Computed values

Within DFT (PBEsol), IrCo4 (R-3m) is found to have a lowest optical-branch frequency at the BZ center (negative for an imaginary mode) of 80.57 cm-1.

BaAl2SiSe6 (P1) (biaxial ε∥ = -1.2%, (010) plane) was studied in r2SCAN meta-GGA, where its strain energy equals 1.493 meV/atom and its average in-plane normal stress (+ tensile, − compressive) equals -0.750 GPa.